We ran DFT-r2SCAN on gallium antimonide (GaSb) (F-43m) (biaxial tension, ε<sub>xx</sub> = ε<sub>yy</sub>, σ<sub>zz</sub> = 0, z ⊥ (100)) and found that its volumetric strain under a biaxial strain of 0.8% is 0.9 %, its volumetric strain under a biaxial strain of 2% is 2.3 %, its volumetric strain under a biaxial strain of 4% is 4.4 %, its volumetric strain under a biaxial strain of 6% is 6.4 %, its volumetric strain under a biaxial strain of 8% is 8.2 % and its volumetric strain under a biaxial strain of 10% is 9.6 %.

We ran DFT-r2SCAN on ordered Sb-for-Mo substitution (1 per 16 Mo sites) in molybdenum (Mo) (Im-3m) (Mo<sub>15</sub>Sb (Pm-3m), neutral cell, [100] uniaxial tension with lateral and shear stresses relaxed) and found that its volumetric strain at a tensile strain of 1% is 0.4 %, its volumetric strain at a tensile strain of 2.5% is 1.0 %, its volumetric strain at a tensile strain of 5% is 2.1 %, its volumetric strain at a tensile strain of 7.5% is 3.0 %, its volumetric strain at a tensile strain of 10% is 3.8 % and its volumetric strain at a tensile strain of 12.5% is 4.4 %.

When magnesium fluoride (MgF<sub>2</sub>) (P4<sub>2</sub>/mnm) (rutile-type structure, uniaxial tension along [001], other stresses relaxed) is calculated with DFT-r2SCAN (remark: past the first instability in r2SCAN), the volumetric strain at a tensile strain of 35% is 18.9 %, the volumetric strain at a tensile strain of 37.5% is 20.7 % and the volumetric strain at a tensile strain of 40% is 22.3 %.

We ran DFT-r2SCAN on cobalt monosilicide (CoSi) (P2<sub>1</sub>3) (B20 structure, tension along [110], transverse stresses relaxed) and found that its volumetric strain at a tensile strain of 13.2% is 6.0 % and its volumetric strain at a tensile strain of 15% is 6.2 %.

When silicon nitride (Si<sub>3</sub>N<sub>4</sub>) (P31c) (α-Si<sub>3</sub>N<sub>4</sub>-type, tension along [0001] under uniaxial stress) is calculated with DFT-r2SCAN, the volumetric strain at a tensile strain of 15% is 7.8 %, the volumetric strain at a tensile strain of 17.5% is 9.0 %, the volumetric strain at a tensile strain of 20% is 10.0 %, the volumetric strain at a tensile strain of 22.5% is 11.0 %, the volumetric strain at a tensile strain of 25% is 12.1 % and the volumetric strain at a tensile strain of 27.5% is 12.9 %.

When platinum dialuminide (PtAl<sub>2</sub>) (Fm-3m) (cubic fluorite phase, [211] tensile loading, zero lateral and shear stresses) is calculated with DFT-r2SCAN, the volumetric strain at a tensile strain of 1% is 0.3 %, the volumetric strain at a tensile strain of 2.5% is 0.7 %, the volumetric strain at a tensile strain of 5% is 1.4 % and the volumetric strain at a tensile strain of 6.2% is 1.6 %.

We ran DFT-r2SCAN on sodium chloride (NaCl) (Fm-3m) (tensile axis ∥ [110], all other σ<sub>ij</sub> = 0) (remark: past the first instability in r2SCAN) and found that its volumetric strain at a tensile strain of 22.5% is 13.0 %, its volumetric strain at a tensile strain of 25% is 14.8 %, its volumetric strain at a tensile strain of 25.6% is 15.4 %, its volumetric strain at a tensile strain of 26.2% is 15.9 %, its volumetric strain at a tensile strain of 27.5% is 16.9 % and its volumetric strain at a tensile strain of 28.1% is 17.4 %.

When CdSe (F-43m) (in shear on (111) along [11-2], other stresses relaxed) is calculated with DFT-r2SCAN, the relative volume change at 42% shear strain is -7.5 %, the relative volume change at 45.5% shear strain is -8.8 %, the relative volume change at 47.2% shear strain is -9.4 % and the relative volume change at 49% shear strain is -10.1 %.

We ran DFT-r2SCAN on barium fluoride (BaF<sub>2</sub>) (Fm-3m) (fluorite phase, (111)[11-2] shear deformation with the remaining strain components free to relax) and found that its relative volume change at 21% shear strain is -0.3 % and its relative volume change at 24.5% shear strain is -0.2 %.